Simulation summary

orthorhombic SnSiO$_4$ [Cmmm, #65], Br$_{\mathrm{O}}$ (3-fold site), 1/16 substitution
functional: DFT (PBEsol)
substitution energy: 5.6 eV

In2GaAl3Sb6 [Pmm2], Ge substituting for Al (site 1 of 2), 1 in 6
functional: MS0
remark: doubtful: it includes the strain energy of another functional's geometry
substitution energy: 1.3 eV

monoclinic hafnium trisulfide [P2$_1$/m, #11], Cu$_{\mathrm{S}}$ (site 1 of 3), 1/24 substitution
functional: PET-OMat-S+D3(BJ) (machine-learned potential)
substitution energy: 1.1 eV

rhombohedral SnGe$_2$Si$_3$N$_8$ [R-3m, #166], P$_{\mathrm{N}}$ (next to 1 Ge and 3 Si), 1/16 substitution
functional: AM05
remark: doubtful: it includes the strain energy of another functional's geometry
substitution energy: 2.8 eV

trigonal ZrPtS$_2$Se$_2$ [P-3m1, #164], As$_{\mathrm{Se}}$, 1/8 substitution
functional: r2SCAN+D3(BJ)+SOC
remark: doubtful: it includes the strain energy of another functional's geometry
substitution energy: 0.9 eV

Nb3B2 [P4/mbm], Mo substituting for Nb (6-fold site), 1 in 18
functional: r2SCAN+SOC
substitution energy: 0.4 eV

tetragonal MgCdHg$_6$S$_8$ [P-42m, #111], Se$_{\mathrm{S}}$ (next to 1 Cd and 3 Hg), 1/16 substitution
functional: PBEsol+D3
remark: doubtful: it includes the strain energy of another functional's geometry
substitution energy: 0.5 eV

tetragonal AgAuGa$_2$Se$_4$ [I-4, #82], Cd$_{\mathrm{Ga}}$ (site 1 of 2), 1/10 substitution
functional: r2SCAN+rVV10
substitution energy: 0.7 eV

tetragonal CuCr$_2$Te$_4$ [I4$_1$/amd, #141], Ga$_{\mathrm{Cu}}$, 1/4 substitution
functional: DFT (PBEsol)
substitution energy: 0.0 eV

CrB-type niobium monoboride, P$_{\mathrm{B}}$, 1/14 substitution
functional: r2SCAN+SOC
remark: doubtful: it includes the strain energy of another functional's geometry
substitution energy: 0.7 eV

hexagonal Mg$_2$Pd$_3$Sn$_3$ [P6$_3$/mcm, #193], Pb$_{\mathrm{Mg}}$, 1/8 substitution
functional: DFT (PBEsol)
substitution energy: 1.4 eV

monoclinic AuAgS$_4$ [P2/c, #13], P$_{\mathrm{S}}$ (site 1 of 2), 1/16 substitution
functional: DFT (PBEsol)
substitution energy: 0.5 eV

tetragonal zinc silicate [I-42d, #122], H$_{\mathrm{O}}$, 1/16 substitution
functional: DFT (LDA)
remark: doubtful: it includes the strain energy of another functional's geometry
substitution energy: 6.1 eV

tetragonal Ba$_2$SrIn [P4/mmm, #123], La$_{\mathrm{Sr}}$, 1/8 substitution
functional: DFT (r2SCAN)
substitution energy: 1.1 eV

stannite copper cadmium tin sulfide [I-42m, #121], Pt$_{\mathrm{Cd}}$, 1/4 substitution
functional: DFT (PBEsol)
substitution energy: 1.7 eV

rhombohedral Cr$_3$GaN [R-3m, #166], Cd$_{\mathrm{Ga}}$, 1/7 substitution
functional: DFT (PBEsol)
substitution energy: 1.4 eV